DFT results

r2SCAN+rVV10 run on a free-standing (111) film of 5 cation layers cut from cubic (fluorite, Fm-3m) CeO2, with 1 × (O replaced by 2 Cl) on each face per 51 Å² cell (remark: not checked against measurements) finished: (d_1,2 − d_bulk)/d_bulk for cation planes numbered from the surface (mean over both sides of the slab) = -0.4 %, (d_2,3 − d_bulk)/d_bulk for cation planes numbered from the surface (mean over both sides of the slab) = 0.1 %